Computed values

formula & symmetry & method & volume [Å³/atom] \\
\hline
Pd$_{8}$GeBi$_{2}$ & C2/m & DFT (r2SCAN) & 17 \\